* Sb_Cu substitutional defect at the Σ5(210)[001] STGB in fcc Cu, coverage of 1 Sb per 0.14 nm² of grain boundary, loaded in tension perpendicular to the boundary at 0 K without Poisson contraction, 30-site bicrystal supercell with a smallest lateral dimension of 3.6 Å and boundaries separated by 12 Å, strain referenced to the pristine bicrystal's length: r2SCAN distance between the Cu-Cu neighbours that the load stretches most (at 0% strain) 2.43 Å, radius of the largest cavity at a strain of 0%, from its centre to the nearest nucleus 2.2 Å